Computed values

The W-H pair (W_{Hf}–H_{i}) in HfZrO4 in Pc, No. 7 (total magnetic moment 2 μB for q = +1 and 1 μB for q = 0, metastable configuration at q = +1) was studied in HSE06 (remark: a lower electronic state was found; the host also self-traps holes; such energies were too low in their lab check), where its classical (Franck-Condon) emission energy for radiative hole capture at charge 0 equals 0.56 eV. The band of the bend of OH bonded to Hf and Si (mixed with the Si-O stretch of OH bonded to Si; bend of OH bonded to Si; the higher in wavenumber of 2 such; 2 modes per cell) at the reacting site before the step Hf-O-H* + HfCl4 → Hf-O-HfCl3* + HCl (earlier: HfCl4 binds at O-H and loses Cl as HCl, then H2O replaces the grafted group's Cl with OH, releasing HCl (three times)) on hydroxylated α-cristobalite SiO2(101) (single silanols, 4.9 OH/nm²) (1.6 nm² surface cell) was studied in GGA-PBEsol (remark: not checked against measurements), where its out-of-plane IR intensity per cell equals 280 km/mol. Within rev-vdW-DF2 on r2SCAN+rVV10 geometries, one Kr atom in hydrogenated amorphous silicon, with 10% H (modelled as H12Si108) (remark: not checked against measurements; a learned potential made the glass) is found to have an energy of solution at the energetically preferred site (w.r.t. the free gas, negative means bound, median of 5 model cells) of 0.19 eV. Within r²SCAN, nitrogen at the Σ9 (114)[1-10] symmetric tilt grain boundary in bcc tungsten (solute concentration at the boundary of 1 atom/0.85 nm²) (remark: only its sign was checked against measurements) is found to have a free-surface minus interface segregation energy per solute atom (Rice-Wang, negative = embrittling), with the most stable site on either fracture surface of -1.38 eV and an areal change in separation energy caused by the solute, for the most favorable site on either fracture surface of -0.26 J/m^2. A Ru-for-Ti substitution (Ru_{Ti}) in tetragonal SrTiO3 in I4/mcm, No. 140 (spin magnetic moments of 1 and 0 μB in charge states -1 and -2, respectively) was studied in HISS (remark: depends on the cell's size; may include a distortion of the host itself; this method missed its lab check), where its ε(-1/-2) − Ev equals 3.35 eV and its Ec − ε(-1/-2) equals 0.71 eV. aq. HO2⁻ oxidation of Ge(OH)2F-SiH3 (Ge-Si bond, cluster model for SiGe) (stepwise oxidation mechanism, 3 additional explicit waters, etchant concentration 1 mol/L) was studied in ωB97M-V/SMD//B3LYP-D4 (remark: this method missed its lab check; the change with temperature is unreliable; another path, with a much lower barrier, may be taken instead; ωB97M-V's barriers for Ge and SiGe are far above those from measured etch rates), where its Δ‡G at 80 °C (greatest increase from the reactants or any preceding local minimum) equals 40.5 kJ mol⁻¹ and its log10 of the pseudo-first-order Eyring rate constant per bond in s⁻¹ at 80 °C and 1 mol/L etchant equals 6.9. An In atom (bonded to 6 O; 3.63 Å from the defect) at an O vacancy (charge +2; the missing O was bonded to 2 In and 2 Ga; nearest metals Ga at 2.3 Å, In at 2.4 Å, Ga at 2.4 Å, In at 2.4 Å and Ga at 3.3 Å) in amorphous indium gallium oxide with an atomic In:Ga ratio of 1:2 was studied in r²SCAN (remark: not checked against measurements; a learned potential made the glass; without the cell's charged background, about 0.2 eV higher per unit of positive charge; with the core hole its sign may differ), where its In 1s XPS binding energy shift (initial-state approximation) referenced to the mean of all In sites in the defect-free film equals 0.24 eV and its initial-state In 1s core-level binding energy shift relative to the same atom in the defect-free structure equals 0.05 eV. Within r2SCAN+rVV10, a neutral Sc atom on Al's site in clean Al-adatom AlN(0001)-(2×2) surface (1.00 nm² supercell) (remark: includes a rearrangement of the surface) is found to have a mean length of the Sc atom's bonds to the host (in an adatom's place) of 2.83 Å. Within rev-vdW-DF2, NiCp adsorbed on Si-terminated NiSi2(111) precovered with 15.6 Ni per nm² (supercell area of 1.15 nm²) (remark: this method missed its lab check on clean surfaces; it binds differently on the clean surface) is found to have an adsorption energy difference from the bare surface (positive if weaker) of 0.06 eV. An O atom (bonded to 2 In, 1 Ga and 1 Zn; 3.39 Å from the defect) at interstitial H (charge -1; as H on metal; nearest metals Zn at 1.6 Å, Ga at 1.7 Å, Ga at 3.2 Å, Ga at 3.5 Å and Zn at 3.6 Å) in In-Ga-Zn oxide (amorphous, 2:3:1 metal atomic ratio) was studied in r²SCAN (remark: not checked against measurements; a learned potential made the glass; usually not the lowest form at this charge; without the cell's charged background, about 0.2 eV higher per unit of positive charge; with the core hole its sign may differ), where its O 1s XPS binding energy shift (initial-state approximation) referenced to the mean of all O sites in the defect-free film equals 0.19 eV and its initial-state O 1s core-level binding energy shift relative to the same atom in the defect-free structure equals 0.45 eV. Within HSE06, a near-interface Ge vacancy in SiO2/Si0.75Ge0.25(110) (Si0.75Ge0.25 pseudomorphic to Si) (Si0.75Ge0.25 side of interface 2, depth 4.6 Å, 4 Si first neighbours) (remark: one site in one model; the carrier is trapped on other atoms nearby; its rebonding leaves an atom further out short of a bond) is found to have a net magnetic moment (spin only) in charge state -1 of 1 Bohr magnetons, a nearest Si–Si spacing across the vacancy for q = -1 of 2.43 Å and a max. Hirshfeld spin per atom (Si, q = -1) of 0.20 Bohr magnetons. Within HSE06 ΔSCF on r2SCAN+rVV10 geometries, an O atom (bonded to H and C; donating an H bond to N) of intact adsorbed HCOOH on pristine (0001) facet of β-phase Si3N4 (surface coverage 0.67 nm⁻²) (remark: not checked against measurements; the surface is metastable, as it has a lower form; at best metastable, as a reacted form is lower) is found to have a ΔEB(O 1s) referenced to gas-phase HCOOH (O bonded to H and C) of -2.79 eV. Within GGA-PBEsol, a 6-atom Sn cluster on bare TiC(100) (lowest form found, unreacted with the surface) (remark: the same calculation in r2SCAN+rVV10 missed its lab check; a larger cell may hold a lower, longer shape) is found to have an average adatom–adatom binding energy per atom of the cluster, isolated-adatom reference (positive = attractive) of 0.93 eV, a dissociation energy for loss of one atom as an isolated adatom of 0.88 eV, a reaction energy for dissociation into adsorbed fragments of 4 and 2 atoms of 0.46 eV and a reaction energy for dissociation into adsorbed fragments of 3 and 3 atoms of 0.67 eV. N trapped at a vacancy of Ta in Ta2AlC in P63/mmc (N next to 3 Al and 1 Ta) was studied in r²SCAN (remark: not checked against measurements; a site further from the vacancy may bind it more), where its interstitial N–vacancy binding energy without zero-point correction (positive = attractive) equals -0.72 eV and its vacancy trapping energy of interstitial nitrogen with zero-point correction (positive when trapping is favorable) equals -0.72 eV. Within HSE06-D3(BJ)//r2SCAN+rVV10, a neutral Ga atom on Al's site in H-terminated AlN(000-1) (θ(H) = 3/4, in-plane cell area 1.00 nm²) (remark: r2SCAN+rVV10 missed its lab check) is found to have a segregation energy from the 6th to the 2nd atomic layer, negative if favorable of -0.09 eV and a ΔE(6→4), negative when favorable of -0.01 eV. Within rev-vdW-DF2, the band of the Ge-H stretch of GeH bonded to Ge and two Si (one mode per cell) at the reacting site after the step AsH3(g) → AsH2* + H* (at two bonded surface atoms (bare Ge and bare Ge)) on Si(110) covered with hydrogen except at the reacting site (1.3 nm² surface cell) (remark: the product may have lower forms) is found to have a harmonic vibrational wavenumber ν̃ of 1969 cm^-1. A Si atom (in Cl2Si; bonded to 2 Cl, and to 3 Rh of the surface) of reacted SiHCl3 (split into Cl2Si (on Rh), H (on Rh) and Cl (on Rh)) on bare (111)-oriented rhodium surface (surface coverage 1.01 nm⁻²) was studied in r2SCAN ΔSCF on r2SCAN+rVV10 geometries (remark: not checked against measurements; other products may be lower), where its EB(Si 2p3/2) + φ(adsorbate-free surface) − EB(Si 2p3/2 of gaseous SiHCl3, site bonded to H and 3 Cl) equals -4.05 eV, its initial-state part of the Si 2p3/2 shift (relative to Si bonded to H and 3 Cl in gaseous SiHCl3, after adding the adsorbate-free surface's work function) equals -0.70 eV and its final-state (screening) part of the Si 2p3/2 shift (relative to Si bonded to H and 3 Cl in gaseous SiHCl3, after adding the adsorbate-free surface's work function) equals -3.35 eV. the gas-phase dissociative ionization e⁻ + MnCp(CO)(SMe2) → MnCp(SMe2) + CO⁺ + 2 e⁻ was studied in r2SCAN-D4//ωB97X-D3(BJ) (remark: not checked against measurements), where its thermodynamic energy threshold E_thr at 0 K equals 15.97 eV. Within r²SCAN, an O atom (bonded to 3 In and 1 Ga at 1.83 to 2.65 Å) in amorphous In-Ga-Zn oxide (In:Ga:Zn = 5:1:6) (defect-free, quenched sample 5) (remark: such values missed their lab check; a learned potential made the glass) is found to have a ¹⁷O quadrupole coupling C_Q (eQV_zz/h) of 3.50 MHz and an asymmetry ηQ of the quadrupole coupling tensor of 0.85. The recoil ejection of NH from the surface of OH,H-passivated AlN(10-10) (1 OH per outermost Al, 1 H per outermost N) (one run with NH recoiling as a unit at an initial 10.84 eV along the outward normal, bound to the surface by 3 N–Al bonds, its N starting 2.25 Å below the uppermost atom, 0.93 nm² supercell at 0 K) was studied in r2SCAN molecular dynamics, where its normal kinetic energy of NH at 4.67 fs equals 9.09 eV, its normal kinetic energy of NH at 10.19 fs equals 5.16 eV, its normal kinetic energy of NH at 17.66 fs equals 2.37 eV, its normal kinetic energy of NH at 28.11 fs equals 1.18 eV, its normal kinetic energy of NH at 42.34 fs equals 0.78 eV and its normal kinetic energy of NH at 61.73 fs equals 0.26 eV. An O atom (bonded to 3 In; 3.30 Å from the defect) at interstitial H (charge +1; as a hydroxyl; nearest metals In at 2.7 Å, Zn at 2.7 Å, In at 2.8 Å, In at 2.9 Å and In at 3.2 Å) in amorphous In-Zn oxide (In:Zn = 5:1) was studied in HSE06 on r2SCAN geometries (remark: such values missed their lab check; a learned potential made the glass; includes a lasting rearrangement of the glass), where its ¹⁷O quadrupole coupling C_Q (eQV_zz/h) equals 5.11 MHz. Within DD-PBE0 on HSE06 geometries, the Ge-Zn pair (Ge_{Al}–Zn_{Al}) in α-Al2O3 in R-3c, No. 167 (charge +1, spin 1/2, about C1 symmetry, nucleus: O with 3 Al at 1.87 to 1.94 Å and 1 Zn at 2.08 Å, 2.58 Å from the atom with the most spin) is found to have an a_iso(¹⁷O) of -32.8 MHz, an anisotropic ¹⁷O hyperfine coupling constant b (A∥ = a + 2b) of -38.1 MHz, an e²qQ/h for ¹⁷O of -4.18 MHz and an atomic spin population (Voronoi partitioning) of 0.225 electrons. Within r2SCAN on r2SCAN+rVV10 geometries, intact adsorbed AsH3 on fluorinated monoclinic HfO2(001), with 7.6 bridging F per nm² (coverage 0.95 per nm²) (remark: one of several forms of this termination; the surface is metastable, as it has a lower form) is found to have an E_vac(with adsorbate) − E_vac(without adsorbate) of -0.64 eV. Al on Zr's site next to La on Zr's site in monoclinic ZrO2 in P21/c (charge -2, atom: Al with 6 O at 1.84 to 2.11 Å, part of the defect) was studied in HSE06 ΔSCF on r2SCAN geometries (remark: such values missed their lab check, which had only other elements), where its Al 2p core-level binding energy shift relative to substitutional Al on the Zr site in charge state -1 equals -0.42 eV.